[the Boltzmann equation for a metal (on r2SCAN's electron-phonon coupling, with PBEsol's spin-orbit correction)] Hf3 Sn1 (I4/mmm): mean free path of electrons at 300 K in r2SCAN, with any correction for spin-orbit coupling = 5.3 nm, phonon-limited resistivity at 300 K in r2SCAN, with any correction for spin-orbit coupling = 33.62 μΩ cm, resistivity at 300 K of a square wire 8 nm wide in r2SCAN, with any correction for spin-orbit coupling = 50.3 μΩ cm, Drude lifetime of the electrons at 300 K in r2SCAN, with any correction for spin-orbit coupling = 10.2 fs, ratio of the highest to the lowest resistivity by direction = 1.31, phonon-limited resistivity at 300 K along the best direction = 30.96 μΩ cm
[phonons alone in r2SCAN, at 300 K] Ag1 Mg3 (P6₃/mmc): mean free path of electrons at 300 K in r2SCAN, with any correction for spin-orbit coupling = 26.0 nm, phonon-limited resistivity at 300 K in r2SCAN, with any correction for spin-orbit coupling = 4.52 μΩ cm